Simulation summary

[v2-sregTM] Sc2InGaO6 (P-3m1): CBM effective mass = 0.30 m₀
[r2SCAN] SrPtO3 (Imma), -2% biaxial strain in the (100) plane: strain energy E_s = 10.65 meV/atom, mean in-plane stress σ_∥ (positive = tensile) = -6.970 GPa
[r2SCAN-L] ordered BeSiP0.5Sb1.5 (C2, monoclinic): CBM effective mass = 0.37 m₀
[r2SCAN] ordered GaP0.5As0.5 (P21/m, monoclinic): compression modulus = 73 GPa
[PBEsol] SbSe3Tl3 (R3m, rhombohedral): compression modulus = 23 GPa
[LDA] NbNi (P4/mmm, tetragonal): compression modulus = 225 GPa
[PET-OMAD-S (machine-learned potential)] BGaP2 (P-4m2, tetragonal), uniaxial [001] strain of -0.5%: direction-averaged lattice contribution to the thermal conductivity at 300 K = 81.97 W m-1 K-1, in-plane (⊥ c) lattice thermal conductivity at 300 K = 93.64 W m-1 K-1, c-axis lattice thermal conductivity at 300 K = 58.62 W m-1 K-1, κ_l,avg (300 K, no isotope scattering) = 89.74 W m-1 K-1
[MACE-MPA-0 (machine-learned potential)] ZrVW (P4/nmm): C44 = 22.36 GPa, Hill-averaged Poisson ratio = 0.408, polycrystalline P-wave velocity = 4.215 km s⁻¹, polycrystalline transverse sound velocity = 1.661 km s⁻¹, θ_D^el = 216.3 K
[PBEsol] ordered In0.5Al0.5N (R-3m, rhombohedral) (remark: without LO-TO splitting): top zone-centre optical mode = 608 cm⁻¹
[r2SCAN] ordered In0.25Al0.75N (P3m1, trigonal), uniaxial [0001] strain of +3% (remark: without LO-TO splitting): top zone-centre optical mode = 807 cm⁻¹
[HSE03] CMo2Si (Imm2, orthorhombic): volume = 11.8 Å³ per atom
[r2SCAN+D3(BJ)] CaClI (C2/m, monoclinic), uniaxial [001] strain of +3%: volume = 35.0 Å³ per atom